1. Pt3CuZn4 (space group I4/mmm), (114) surface, slab: large: BEEF-vdW, on RPBE's structures adsorption energy ΔE_H calculated with the BEEF-vdW functional -0.19 eV, adsorption energy ΔE_S calculated with the BEEF-vdW functional -1.18 eV, BEEF-vdW adsorption energy difference (H minus S) 0.99 eV
2. NbTe4 (space group P4/mcc), (100) surface: BEEF-vdW, on RPBE's structures adsorption energy ΔE_H calculated with the BEEF-vdW functional 0.41 eV, adsorption energy ΔE_S calculated with the BEEF-vdW functional 0.55 eV, BEEF-vdW adsorption energy difference (H minus S) -0.14 eV